Simulation summary

Within HSE06, nitrogen on oxygen's site in a stack of monoclinic HfO₂(010) sandwiched between Mo(110) electrodes (in the m-HfO₂ dielectric, 4.4 Å from the terminating plane of the electrode at interface 1, first shell of 3 Hf, density per area 9.4×10¹³ cm⁻²) (remark: one site in one model) is found to have a Bader electron transfer from the defect to the electrode of -0.27, a shortest bond distance from the N atom, to a neighboring Hf of 1.970 Å and a Bader charge on N of -1.68 e.
Y substituting for Hf in a stack of amorphous HfO₂ sandwiched between TiN(001) electrodes, with 5.2 nm⁻² of excess O (2.8 angstrom from the electrode's outer atomic plane at interface no. 1, bonding partners 1 N and 7 O, 8.6×10¹³ per square centimetre) was studied in r2SCAN (remark: one site in one model), where its Bader electron transfer from the defect to the electrode equals -0.32, its shortest bond distance from the Y atom, to a neighboring O equals 2.200 Å and its Bader charge on Y equals 2.25 e.